Relaxed structures from a DFT study of Ag on Ti's site in SrTiO3 (I4/mcm)

They can include metastable forms, forms that only their symmetry keeps from distorting, and reference structures, such as a clean host or a free molecule. Many lattices were held, and may come from another functional. Learned potentials proposed many of the starting structures, and made any amorphous part.

A supercell with the defect (1 Ag, 78 O, 26 Sr and 25 Ti atoms, charge +1), relaxed in r2SCAN:
130
Lattice="11.0356 -5.5178 0 8.2767 8.2767 3.913 -2.7588 2.759 11.7386" pbc="T T T"
O 5.512 -0.064 1.944
O 11.023 -0.059 1.948
O 2.818 2.85 1.949
Sr 11.041 -2.755 1.959
O 8.304 -2.689 1.956
Sr 2.762 -0.014 1.981
Sr 8.272 0.012 1.967
Sr 5.524 2.756 1.969
O 1.331 1.453 3.826
O 6.841 1.457 3.846
O 12.35 1.467 3.844
O 17.797 1.507 3.787
O 9.606 -4.191 3.891
Ti 8.28 -2.76 3.877
O 6.979 -1.308 3.94
O 12.509 -1.299 3.928
Ti 5.519 0 3.922
Ti 11.035 0 3.926
O 4.087 1.323 3.873
O 9.594 1.308 3.88
O 15.096 1.303 3.886
Ti 2.737 2.737 3.918
Ti 13.816 2.732 3.924
Ti 8.283 2.759 3.923
O 6.994 4.234 3.92
O 12.504 4.243 3.928
Ti 5.496 5.47 3.926
Ti 11.078 5.48 3.939
O 9.541 6.752 3.874
O 4.212 -1.436 3.959
O 9.738 -1.447 3.975
O 4.245 4.077 3.989
O 9.761 4.054 3.956
O 15.273 4.059 3.962
O 8.25 -2.826 5.881
Sr 11.042 -2.751 5.876
Sr 2.762 -0.003 5.886
Sr 8.274 0.015 5.864
Sr 13.786 -0.005 5.886
O 5.546 0.064 5.86
O 11.08 0.065 5.86
O 2.742 2.702 5.856
Sr 5.515 2.748 5.888
O 8.265 2.711 5.857
Sr 11.035 2.749 5.887
O 13.772 2.716 5.858
Sr 16.564 2.753 5.867
Sr 8.277 5.513 5.883
Sr 13.792 5.515 5.891
O 5.573 5.591 5.859
O 11.076 5.575 5.861
O 8.218 8.181 5.879
O 9.603 -1.317 7.735
Ti 8.282 -2.745 7.764
O 6.842 -1.443 7.789
Ti 5.512 0.001 7.825
Ti 11.035 0.005 7.837
O 4.21 1.444 7.839
O 9.73 1.444 7.841
O 15.247 1.446 7.83
Ti 2.752 2.756 7.834
Ti 8.272 2.76 7.837
Ti 13.794 2.761 7.836
O 1.328 4.079 7.798
O 6.847 4.081 7.796
O 12.367 4.083 7.803
O 4.09 4.201 7.752
O 9.609 4.203 7.762
O 15.127 4.206 7.762
Ti 5.511 5.515 7.831
Ti 11.031 5.517 7.842
O 9.731 6.969 7.841
O 1.451 1.317 7.868
O 6.97 1.319 7.868
O 12.488 1.321 7.88
O 6.971 6.841 7.9
Ti 8.268 8.266 7.887
O 8.351 -2.652 9.755
O 5.5 -0.051 9.774
O 11.009 -0.07 9.774
Sr 2.755 0.002 9.773
Sr 8.273 0.016 9.775
Sr -0.004 2.767 9.785
O 2.797 2.814 9.775
Sr 5.508 2.773 9.779
O 8.31 2.816 9.774
Sr 11.028 2.777 9.777
O 13.839 2.818 9.775
Sr 2.763 5.524 9.778
O 5.491 5.46 9.773
Sr 8.267 5.508 9.798
O 11.022 5.468 9.774
Sr 13.781 5.523 9.775
Sr 5.507 8.268 9.779
O 8.322 8.351 9.756
O 12.331 1.45 11.643
Ag 8.285 -2.754 11.732
Ti 5.471 0.035 11.725
Ti 11.06 0.059 11.744
O 4.069 1.284 11.704
O 9.582 1.293 11.704
O 1.3 1.469 11.67
O 6.816 1.468 11.673
Ti 2.728 2.785 11.749
Ti 8.261 2.762 11.75
Ti 13.813 2.787 11.75
Ti 5.507 5.517 11.747
Ti 11.024 5.518 11.749
O 4.065 6.823 11.711
O 9.596 6.834 11.698
O 6.837 6.972 11.655
O 12.362 6.963 11.673
O 6.971 9.721 11.746
O 7.034 -1.222 11.764
O -1.222 4.019 11.844
O 4.226 4.056 11.789
O 9.736 4.068 11.787
O 15.246 4.069 11.806
O 1.478 4.225 11.756
O 6.981 4.216 11.754
O 12.491 4.206 11.752
Ti 8.263 8.277 11.781
O 13.754 2.686 13.684
Sr 11.025 2.769 13.701
Sr 8.271 5.506 13.699
Sr 13.786 5.536 13.677
O 5.555 5.582 13.683
O 11.065 5.587 13.689
O 8.268 8.219 13.68
Sr 5.509 8.276 13.699
